DFT results

1. alpha-quartz SiO2 (space group No. 154), Hf–vacancy defect pair (HfSi–VSi), global-minimum configuration found for each charge state: DFT-HSE06 (remark: depends on the cell's size; not checked against measurements) lowest eigenvalue of the elastic dipole tensor in charge state 0 (positive for lattice expansion) -6.3 eV, middle principal value of the elastic dipole tensor P_ij at q = 0 (positive = expands the crystal) 1.9 eV, elastic dipole tensor, max. principal value (q = 0, > 0 for expansion) 4.7 eV
2. amorphous indium-gallium oxide (1:5 In:Ga), In atom (bonded to 6 O; 3.46 Å from the defect) at interstitial H (charge -1; as H on metal; nearest metals Ga at 1.5 Å, Ga at 2.2 Å, Ga at 2.6 Å, Ga at 3.2 Å and Ga at 3.3 Å): LAK on r²SCAN geometries (remark: such values missed their lab check, which had only other elements; a learned potential made the glass; usually not the lowest form at this charge) quadrupole coupling constant C_Q of ¹¹⁵In 239 MHz
3. SiH2Cl adsorbed on Si-terminated CoSi2(111) precovered with 2.7 Me-amd per nm², 1.49 nm² cell, Me-amd: N,N'-dimethylacetamidinate: optB88-vdW//rev-vdW-DF2 (remark: the same calculation in rev-vdW-DF2 missed its lab check on clean surfaces; the layer has a lower arrangement that the search missed; the clean surface's cell may differ in width) change in adsorption energy relative to the clean surface (positive = weaker binding) -0.61 eV
4. fluorinated bixbyite Y2O3(111), with 3.1 F per nm², reaction Y(HCOO)* + F* + HCOOH(g) → Y(HCOO)2* + HF(g) at a top Y atom (originally bonded to 3 O and 3 F), 1.94 nm² cell: r²SCAN+rVV10 (remark: not checked against measurements; a state may be metastable) reaction energy for uptake of the ligand 0.16 eV